DFT results

| Compound | Symmetry | Case | Functional | Remark | Result |
|---|---|---|---|---|---|
| InAlGa2N2As2 | P3m1, trigonal | superlattice with a 3 + 3 repeat | DFT-PBEsol | doubtful: differences from other cells or methods may come from unequal k-meshes, smearings or other settings | density of states within about 0.4 eV of the Fermi energy 0.246 states/eV per atom |
| ZrHfC2 | C2/m, monoclinic | - | r2SCAN+rVV10 | - | density of states within about 0.4 eV of the Fermi energy 0.133 states/eV per atom |
| Zn2AuPtY2 | P4mm, tetragonal | superlattice with a 1 + 1 repeat | DFT-PBE | - | density of states within about 0.4 eV of the Fermi energy 0.400 states/eV per atom |
| molybdenum mononitride (MoN) | P6_3/mmc, hexagonal | - | LDA (VWN) | - | density of states within about 0.4 eV of the Fermi energy 0.402 states/eV per atom |
| ZrSnSe4 | P2/m | - | PBE+D3(BJ) | - | density of states within about 0.4 eV of the Fermi energy 0.248 states/eV per atom |
| CrTiN2 | P4/mmm, tetragonal | - | DFT-PBE | - | density of states within about 0.4 eV of the Fermi energy 0.406 states/eV per atom; spin polarization P close to the Fermi level 1.59 %; largest atomic spin magnetic moment 2.416 μB |
| MnFe3Ni3Co | Pmm2 | 2 + 2 superlattice | DFT-PBEsol | - | density of states within about 0.4 eV of the Fermi energy 1.206 states/eV per atom; spin polarization P close to the Fermi level -29.79 %; largest atomic spin magnetic moment 2.825 μB |
| Cr3Si-type triniobium aluminide | - | - | DFT-PBEsol | - | density of states within about 0.4 eV of the Fermi energy 1.282 states/eV per atom |
| Zr3O | P6_322, hexagonal | - | revTPSS | - | density of states within about 0.4 eV of the Fermi energy 0.669 states/eV per atom |
| MoHfC2 | P-3m1, trigonal | - | DFT-PBE | - | density of states within about 0.4 eV of the Fermi energy 0.413 states/eV per atom |
| Sb3AlAs2P2 | Pmm2 | 1 + 1 superlattice | DFT (LDA) | - | density of states within about 0.4 eV of the Fermi energy 0.231 states/eV per atom |
| SnMgAg2Y2 | P3m1, trigonal | superlattice with a 2 + 2 repeat | DFT-PBE | - | density of states within about 0.4 eV of the Fermi energy 0.713 states/eV per atom |
| Nb2TiHfC2N2 | P3m1, trigonal | superlattice with a 1 + 1 repeat | DFT-PBE | - | density of states within about 0.4 eV of the Fermi energy 0.264 states/eV per atom |
| ZnCuO2 | P3m1, trigonal | - | DFT (LDA) | doubtful | density of states within about 0.4 eV of the Fermi energy 0.626 states/eV per atom |
| In4N2SbAs | Pmm2, orthorhombic | superlattice with a 2 + 2 repeat | DFT-PBEsol | - | density of states within about 0.4 eV of the Fermi energy 0.279 states/eV per atom |
| Cu4NbTaTi2 | P4/mmm, tetragonal | - | WC | doubtful | density of states within about 0.4 eV of the Fermi energy 1.023 states/eV per atom |